Calculated properties

When intermetallic Mg2NiCu(110) surface [Fm-3m] (8.7 Å slab) is calculated with DFT-LDA, the density of states within about 0.2 eV of the Fermi level is 0.484 states/eV per atom. We ran GGA-PBEsol on intermetallic Zr3Fe2Ir(110) surface [P4/mmm] (9.0 Å slab) and found that its density of states within about 0.2 eV of the Fermi level is 0.775 states/eV per atom, its spin polarisation near the Fermi level is -17.99 % and its largest spin moment on one atom is 0.340 μB. When intermetallic MnCoGa(110) surface [I4mm] (4.2 Å slab) is calculated with r2SCAN meta-GGA, the density of states within about 0.2 eV of the Fermi level is 0.381 states/eV per atom, the spin polarisation near the Fermi level is 20.12 % and the largest spin moment on one atom is 3.735 μB. When intermetallic CoIn8(10-10) surface [P-62m] (13.5 Å slab) is calculated with GGA-PBEsol, the density of states within about 0.2 eV of the Fermi level is 0.604 states/eV per atom. We ran r2SCAN+SOC on W2MoSiC4 [P3m1] and found that its density of states within about 0.2 eV of the Fermi level is 0.450 states/eV per atom. We ran r2SCAN+SOC on the indium tin antimonide InSnSb [R3m] and found that its density of states within about 0.2 eV of the Fermi level is 0.412 states/eV per atom. We ran HSE06 hybrid DFT on the (110) surface of Zr4ZnIn [C2/m] (7.2 Å film) and found that its density of states within about 0.2 eV of the Fermi level is 0.585 states/eV per atom. When intermetallic La3Zn2Ga(100) surface [Cmmm] (10.5 Å slab) is calculated with r2SCAN+D3(BJ), the density of states within about 0.2 eV of the Fermi level is 0.789 states/eV per atom. When the (101) surface of Sc2TiZn3 [P4/mmm] (12.3 Å film) is calculated with r2SCAN meta-GGA, the density of states within about 0.2 eV of the Fermi level is 1.038 states/eV per atom. When intermetallic Co2PtNiCu4(11-20) surface [P3m1] (6.4 Å slab) is calculated with r2SCAN meta-GGA, the density of states within about 0.2 eV of the Fermi level is 0.639 states/eV per atom, the spin polarisation near the Fermi level is -45.07 % and the largest spin moment on one atom is 2.107 μB. When intermetallic Sc5Al3 [I4/mmm] is calculated with HSE06 hybrid DFT, the density of states within about 0.2 eV of the Fermi level is 0.573 states/eV per atom. When intermetallic Ba2MgAu(110) surface [P4/mmm] (11.4 Å slab) is calculated with HSE06 hybrid DFT, the density of states within about 0.2 eV of the Fermi level is 0.855 states/eV per atom. We ran BEEF-vdW on a (110) film of intermetallic ScHfZn2 (approximately 9 Å thick, with Y on the outermost Hf sites) and found that its density of states within about 0.2 eV of the Fermi level is 1.053 states/eV per atom. We ran HSE06 hybrid DFT on a (110)-oriented surface of tungsten ruthenium cobalt silicide WRu3CoSi5 [P4mm] (8.2 Å slab) and found that its density of states within about 0.2 eV of the Fermi level is 0.334 states/eV per atom. When the (110) surface of LaGa4Al [Cmcm] (12.9 Å film) is calculated with HSE06 hybrid DFT (remark: doubtful), the density of states within about 0.2 eV of the Fermi level is 0.295 states/eV per atom. When intermetallic ZrIrNiAl(110) surface [F-43m] (4.4 Å slab) is calculated with BEEF-vdW, the density of states within about 0.2 eV of the Fermi level is 0.878 states/eV per atom.